DFT results

When a Cs substitutional on Rb (CsRb) (6-fold site) in RhRb3H6 (space group Fm-3m, no. 225) (1 in 12) is calculated with PET-OMat-S (machine-learned potential), the substitution energy is 0.18 eV.
We ran DFT (PBEsol) on Zn3AuPt4 (space group Fmmm, no. 69) (remark: doubtful: it relaxed to a cell whose proportions differ from the given one's by over 8%) and found that its volume per atom is 14.5 Å³/atom.
We ran HISS on Zn4CdS2Se3 (space group R3m, no. 160) and found that its calculated smallest direct gap is 2.747 eV.
We ran MS2 on NbTa2N3 (space group Amm2, no. 38) (remark: doubtful: it includes the strain energy of another functional's geometry) and found that its ΔHf is -1.19 eV per atom.
We ran DFT (LDA) on ZnC4H4O4 (space group C2, no. 5) and found that its calculated maximum bandgap in the neighbourhood of the Fermi energy is 5.104 eV and its calculated E_LUMO − E_HOMO is 5.104 eV.
When the (0 1 0) surface plane of NbBi2NaO6 (space group P21/c, no. 14) (12.1 Å film) is calculated with hybrid DFT (HSE06), the surface formation energy is 0.43 J/m2.
We ran mBEEF on a (001) film of Ir2Ni (about 12 Å thick ({110} on the underlying cubic axes), with Pd for the outermost Ir) and found that its WF is 4.11 eV.
We ran DFT (r2SCAN) on a Sc substitutional on Ti (ScTi) in Nb3Ti (space group Fm-3m, no. 225) (1 in 8) and found that its substitution energy is 0.55 eV.
We ran DFT (r2SCAN) on Ba5InSi2 (space group I4/mcm) and found that its DOS within ~0.4 eV of EF is 0.810 states/eV per atom.
We ran hybrid DFT (HSE06) on Al6AsSb5 (space group C2, no. 5) and found that its calculated E_gap is 1.70 eV.
We ran hybrid DFT (HSE06) on the (1 0 0) surface plane of Al3Ga2Sb5 (space group I-4m2, no. 119) (8.7 Å film) and found that its calculated E_gap is 1.26 eV.
When a neutral Pt vacancy (site 3 of 4) in Pt4S4Se3Te (space group Pm) (24-atom cell) is calculated with r²SCAN+D3(BJ), the average outward displacement of the defect's nearest neighbors is -0.235 Å and the largest host-atom relaxation distance is 1.930 Å.
When a Se substitutional on O (SeO) (2-fold site) in CaBa3Ge2O8 (space group P-3m1, no. 164) (1 in 16) is calculated with DD-r²SCANH, the calculated maximum bandgap in the neighbourhood of the Fermi energy is 6.122 eV and the calculated E_LUMO − E_HOMO is 6.122 eV.
We ran DFT (LDA) on a Ni substitutional on Mn (NiMn) in MnInCu2Se4 (space group I-42m, no. 121) (1 in 4) and found that its DOS within ~0.4 eV of EF is 0.467 states/eV per atom, its near-EF spin polarization is 26.30 %, its total magnetization of the cell is 13.48 μB and its largest local magnetic moment (spin contribution) is 4.216 μB.
We ran hybrid DFT (HSE06) on a neutral Ni vacancy defect (VNi) in sigma-nickel(II) pyrophosphate (44-atom cell) (remark: not the ground state; doubtful) and found that its calculated maximum bandgap in the neighbourhood of the Fermi energy is 1.516 eV.
When a neutral Te vacancy defect (VTe) (3-fold site) in aluminum telluride (Al2Te3) (space group I41md, no. 109) (40-atom cell, Te-rich) is calculated with hybrid DFT (HSE06), the ΔEf is 2.98 eV.
When In2TeSe (space group R-3m) is calculated with DFT (r2SCAN), the ΔHf is -0.45 eV per atom.
When BaSrTi2O6 (space group R3m) is calculated with hybrid DFT (HSE06), the mass density is 5.584 g/cm3, the mean NN distance is 2.038 Å, the lattice parameter a is 5.587 Å, the lattice constant c is 13.75 Å, the avg. distance from Ba to its 12 NNs is 2.799 Å and the avg. distance from Sr to its 12 NNs is 2.801 Å.
When SnMn2S4 (space group Cmmm, no. 65) is calculated with PBEsol+DMFT, the largest screened d-shell local moment in the paramagnetic phase is 4.783 μB and the instantaneous d-shell moment (maximum over sites) is 4.806 μB.
When Cd8S6TeSe (space group Pm, no. 6) is calculated with PET-MAD-S 1.6 (machine-learned potential), the modulus of rigidity (Hill average) is 15.41 GPa, the modulus of elasticity (Hill average) is 42.27 GPa, the highest Gamma-point phonon wavenumber of the calculated cell is 293.4 cm^-1, the mixing enthalpy with respect to R3m Cd4S3Te and R3m Cd4S3Se is 0.898 meV atom⁻¹, the isotropic Poisson ratio (VRH) is 0.371 and the vL (polycrystal) is 3.876 km s⁻¹.
We ran hybrid DFT (HSE06) on a neutral Ba vacancy defect (VBa) in Zn2Ni3Ba (space group P6/mmm, no. 191) (36-atom cell, from the pure elements) (remark: doubtful: it includes the strain energy of another functional's geometry) and found that its ΔEf is 0.85 eV.
When a Zn substitutional on Cu (ZnCu) in InCuAu (space group I4mm, no. 107) (1 in 9) is calculated with DFT (PBEsol), the substitution energy is -0.10 eV.
When a Sc substitutional on Hf (Sc_Hf) (site 2 of 2) in VZrHf2N4 (space group R3m, no. 160) (1 in 8) is calculated with DFT (r2SCAN) (remark: doubtful: the cells may differ in a second way, such as a distortion that only some of them made, so their differences needn't come from the stated change), the DOS within ~0.4 eV of EF is 0.376 states/eV per atom.
We ran DFT (r2SCAN) on the (11-20) surface plane of Zn2MgSrSi2 (space group P-3m1, no. 164) (4.2 Å film) and found that its mean NN distance is 2.623 Å, its slab thickness between the outermost nuclei is 2.839 Å and its minimum nearest-neighbour distance is 2.458 Å.
When an isolated sheet of Mo2S2SeTe (space group Pm, no. 6) (2 layers) is calculated with rVV10, the cleavage energy Ecl is 0.49 J/m2.
We ran hybrid DFT (HSE06) on the (1 0 0) surface plane of rutile magnesium fluoride (13.9 Å film) and found that its EA is 2.37 eV.
When the (100) surface of LaAgOSe (space group P4/nmm) (8.2 Å film) is calculated with r²SCAN+D4, the EA is 2.43 eV.
We ran HISS on BiIn4Te3 (space group I4/mmm, no. 139) and found that its DOS within ~0.4 eV of EF is 0.308 states/eV per atom.
When the (0 0 1) surface plane of Cu5Ni6Ta (space group P2/m, no. 10) (12.2 Å film) is calculated with DFT (r2SCAN), the mean NN distance is 2.452 Å, the slab thickness between the outermost nuclei is 10.36 Å and the minimum nearest-neighbour distance is 2.435 Å.
We ran DFT (r2SCAN) on CuPd2Ni2 (space group Cmcm, no. 63) and found that its magnetic moment is 0.40 Bohr magnetons per atom.
When ZnCd2O3 (space group Imm2, no. 44) is calculated with DFT (LDA) (remark: doubtful: it includes the strain energy of another functional's geometry), the ΔHf is -1.32 eV per atom.
We ran r²SCAN+D3(BJ) on OsOBrCl (space group C2/c, no. 15) and found that its ΔHf is -0.76 eV per atom.